First-principles data

Compound & Symmetry & Functional & Theoretical excess of the least direct gap over the band gap by DD-RSH-CAM [eV] \\
\hline
LiAgI2 & P4/nmm & DD-RSH-CAM with spin-orbit coupling & 0.66 \\
Ba$_2$SbH & P4/nmm & DD-RSH-CAM with spin-orbit coupling & 0.00 \\
Sr$_2$HfO$_4$ & P2$_1$/c & DD-RSH-CAM with spin-orbit coupling & 0.00 \\
K$_2$TlCl$_3$ & Immm & DD-RSH-CAM with spin-orbit coupling & 0.04 \\
AlPS$_4$ & P$\bar{4}$2c & DD-RSH-CAM & 0.40 \\
Sr$_2$BN$_2$(N$_3$) & P2/m & DD-RSH-CAM with spin-orbit coupling & 0.00 \\
Hg$_2$As$_2$PI & C2/c & DD-RSH-CAM with spin-orbit coupling & 0.19 \\
KSr$_2$ScSe$_4$ & Cmmm & DD-RSH-CAM with spin-orbit coupling & 0.00 \\
Cs2TlCl3 & P-3m1 & DD-RSH-CAM with spin-orbit coupling & 0.18 \\
Ca$_3$SbCl$_3$ & Pm$\bar{3}$m & DD-RSH-CAM with spin-orbit coupling & 0.00 \\
CsSrH$_3$ & Pm$\bar{3}$m & DD-RSH-CAM with spin-orbit coupling & 0.00 \\
AcTaO$_4$ & I4$_1$/a & DD-RSH-CAM with spin-orbit coupling & 0.03 \\